Relaxed structures from a DFT study of SiCl4 adsorbed on Si-terminated NiSi2(111) precovered with 5.2 CH2CHCH2 per nm²

They can include metastable forms and reference structures, such as a clean host or a free molecule. Learned potentials proposed many of the starting structures, and made any amorphous part.

A slab (C18H30Ni36Si72), relaxed in rev-vdW-DF2 with the first 54 atoms held:
156
Lattice="11.5344 0 0 -5.7672 9.9891 0 0 0 32.5" pbc="T T F"
Si 0 2.22 6
Si 3.845 2.22 6
Si 7.69 2.22 6
Si -1.922 5.55 6
Si 1.922 5.55 6
Si 5.767 5.55 6
Si -3.845 8.879 6
Si 0 8.879 6
Si 3.845 8.879 6
Ni 1.922 1.11 6.785
Ni 5.767 1.11 6.785
Ni 9.612 1.11 6.785
Ni 0 4.44 6.785
Ni 3.845 4.44 6.785
Ni 7.69 4.44 6.785
Ni -1.922 7.769 6.785
Ni 1.922 7.769 6.785
Ni 5.767 7.769 6.785
Si 0 0 7.57
Si 3.845 0 7.57
Si 7.69 0 7.57
Si -1.922 3.33 7.57
Si 1.922 3.33 7.57
Si 5.767 3.33 7.57
Si -3.845 6.659 7.57
Si 0 6.659 7.57
Si 3.845 6.659 7.57
Si 1.922 1.11 9.139
Si 5.767 1.11 9.139
Si 9.612 1.11 9.139
Si 0 4.44 9.139
Si 3.845 4.44 9.139
Si 7.69 4.44 9.139
Si -1.922 7.769 9.139
Si 1.922 7.769 9.139
Si 5.767 7.769 9.139
Ni 0 0 9.924
Ni 3.845 0 9.924
Ni 7.69 0 9.924
Ni -1.922 3.33 9.924
Ni 1.922 3.33 9.924
Ni 5.767 3.33 9.924
Ni -3.845 6.659 9.924
Ni 0 6.659 9.924
Ni 3.845 6.659 9.924
Si 0 2.22 10.709
Si 3.845 2.22 10.709
Si 7.69 2.22 10.709
Si -1.922 5.55 10.709
Si 1.922 5.55 10.709
Si 5.767 5.55 10.709
Si -3.845 8.879 10.709
Si 0 8.879 10.709
Si 3.845 8.879 10.709
Si -1.906 3.317 12.284
Si 1.96 3.311 12.285
Si 5.784 3.334 12.298
Si 3.865 6.65 12.289
Si -3.835 6.681 12.29
Si 0.021 6.656 12.283
Si -5.725 9.965 12.3
Si -1.878 9.987 12.295
Si 1.965 9.965 12.298
Ni 0.027 2.208 13.018
Ni 3.881 2.219 13.049
Ni 7.711 2.2 13.041
Ni 1.938 5.526 13.002
Ni -1.923 5.553 13.002
Ni 5.78 5.572 13.048
Ni 0.041 8.866 13.024
Ni 3.902 8.85 13.076
Ni -3.783 8.888 13.068
Si 7.682 4.436 13.735
Si 1.953 1.119 13.818
Si 5.788 1.075 13.812
Si 9.643 1.086 13.796
Si 0.013 4.441 13.769
Si 3.854 4.45 13.841
Si 1.949 7.747 13.817
Si -1.857 7.766 13.862
Si 5.837 7.765 13.911
Si 0.041 2.271 15.441
Si -1.949 5.497 15.361
Si 1.905 5.551 15.429
Si 3.907 2.231 15.51
Si 7.682 2.17 15.491
Si -3.67 8.909 15.506
Si 3.991 8.87 15.536
Si 5.746 5.608 15.556
Si 0.13 8.779 15.55
Ni 5.789 1.035 16.048
Ni 9.654 1.146 16.035
Ni 7.655 4.389 15.956
Ni -0.036 4.471 16.014
Ni 1.96 1.167 16.072
Ni 3.865 4.454 16.089
Ni -1.77 7.668 16.136
Ni 2.114 7.744 16.051
Ni 5.987 7.836 16.215
Si 9.598 3.349 16.839
Si 0.037 0.114 16.872
Si 5.761 3.32 16.912
Si 1.905 3.414 16.908
Si -3.714 6.553 16.857
Si -1.856 9.943 16.948
Si 1.999 9.96 16.911
Si 3.269 6.244 17.495
Si -0.625 6.111 17.613
C 5.662 7.995 18.282
C 5.532 9.469 18.642
C -2.103 3.857 18.68
C 1.788 3.978 18.74
C -3.347 6.12 18.684
C 4.547 7.06 18.691
H 6.594 7.648 18.721
H -3.324 9.346 18.738
H 4.951 2.066 18.781
C 5.706 2.871 18.804
C -2.012 5.382 18.809
C 2.039 5.502 18.831
C 2.005 9.804 18.836
C -2.38 9.912 18.823
C 0.783 6.386 18.912
H 1.081 7.444 18.884
H 6.665 2.387 19.038
H 2.532 8.846 18.983
H 4.543 9.736 19.017
H 3.116 0.944 19.139
H 8.497 3.466 19.107
H 7.354 5.553 19.13
H 9.272 1.393 19.212
H -1.27 3.378 19.226
H 0.809 3.69 19.164
H 5.004 6.167 19.151
H -3.263 7.068 19.245
H 0.968 9.639 19.17
H 2.553 3.425 19.31
H -5.256 9.814 19.373
H 3.929 7.519 19.49
H -1.203 8.219 19.581
C 8.44 0.857 19.677
H 4.327 4.269 19.785
H -1.625 5.6 19.821
H 2.596 5.676 19.774
C -1.497 9.249 19.814
C 5.335 3.851 19.855
H 0.284 6.234 19.889
C 8.126 1.143 20.944
C 6.104 4.224 20.886
H 7.114 3.83 21.023
C -1.065 9.8 20.955
H 4.444 0.837 21.233
H 7.3 0.653 21.461
H 8.688 1.893 21.505
H 5.746 4.939 21.629
H -0.438 9.24 21.65
